Calculated properties

* aqueous conversion of [NbOF2(OH)3]²⁻ (octahedral, singlet) to [NbO2F2(OH)]²⁻ (trigonal bipyramidal, singlet), reaction balanced with liquid water: LC-ωPBE-D3(BJ)/SMD//B3LYP-D4 with no outer waters (remark: not checked against measurements) standard free energy change ΔG° at 25 °C 7.7 kJ mol⁻¹
* amorphous InGaZnO4 (cooled at 3 K/ps), In atom (bonded to 6 O; 2.32 Å from the defect) at interstitial H (charge -1; as a hydroxyl; nearest metals In at 2.3 Å, Ga at 2.5 Å, In at 2.5 Å, Ga at 2.8 Å and Zn at 3.0 Å): HSE06 on r2SCAN geometries (remark: such values missed their lab check, which had only other elements; a learned potential made the glass; metals trap two of the electrons, and in HSE06 such forms are almost never as stable as charge +1) C_Q (e²qQ/h) of ¹¹⁵In -169 MHz